Calculated properties

| compound | space group | system | theory | remark | result |
|---|---|---|---|---|---|
| Cs3Bi | P63/mmc | - | DFT-PBEsol | - | average DOS within approximately ±0.2 eV of the Fermi level 0.457 states/eV per atom |
| TiRh | P4/mmm | +3% shear strain between [100] and [001] | DFT-HSE06 | - | average DOS within approximately ±0.2 eV of the Fermi level 0.748 states/eV per atom |
| cubic BaO₆RuSrTi | F4̄3m | uniaxial strain ∥ [111]: +4.5% | AM05 | - | average DOS within approximately ±0.2 eV of the Fermi level 0.329 states/eV per atom; spin polarization near E_F -37.57 %; maximum site-projected spin moment 1.252 μ_B |
| tetragonal SiTa₂ | I4/mcm | - | r²SCAN+SOC | - | average DOS within approximately ±0.2 eV of the Fermi level 0.402 states/eV per atom |
| CsCl-type CuPd | - | - | DFT-HSE06 | - | average DOS within approximately ±0.2 eV of the Fermi level 0.234 states/eV per atom; average Fermi velocity 8.130 10⁵ m/s; Voigt–Reuss–Hill shear modulus 48.71 GPa; Young's modulus (Voigt–Reuss–Hill average) 131.8 GPa; elastic constant C11 170.6 GPa; elastic constant C12 138.4 GPa |
| W3Ru2Ni | P4/mmm | - | r²SCAN+rVV10 | - | average DOS within approximately ±0.2 eV of the Fermi level 0.872 states/eV per atom |
| hexagonal In₂MgN | P6₃/mmc | - | MVS | doubtful | average DOS within approximately ±0.2 eV of the Fermi level 0.207 states/eV per atom |
| PdPtSi2 | P4mm | - | DFT-r2SCAN | - | average DOS within approximately ±0.2 eV of the Fermi level 0.178 states/eV per atom; average Fermi velocity 7.733 10⁵ m/s |